Calculated properties

Within RPBE, the Σ9 (221)[1-10] symmetric tilt GB in fcc Cu with substitutional Pb (GB doped with 1 Pb per 0.39 nm², tension along z (GB normal) at 0 K, ε<sub>xx</sub> = ε<sub>yy</sub> = 0, 80-site bicrystal, min. width 5.1 Å, inter-GB distance 12 Å, ε<sub>zz</sub> referred to the undoped bicrystal length, σ<sub>zz</sub> > 0 for tension) is found to have a σ<sub>nn</sub>(ε = 13.5%) of 7.8 GPa and a σ<sub>nn</sub>(ε = 15%) of 6.9 GPa.